DFT results

hydroxylated α-Al2O3(0001) slab carrying 15.3 bridging OH groups per square nanometer of surface, Cl atom (in Cl3Hf; bonded to Hf; accepting an H bond from O; Cl-Hf 2.40 Å; one of 2 alike) of the adsorbed product of the step O-H* + HfCl4 → O-HfCl3* + HCl, adsorbate coverage of 0.73 per nm² | PBEsol ΔSCF on r2SCAN+rVV10 geometries (remark: not checked against measurements; the product may have lower forms) | Cl 2p3/2 XPS chemical shift referenced to the Cl atom bonded to Hf in the free HfCl4 molecule -3.24 eV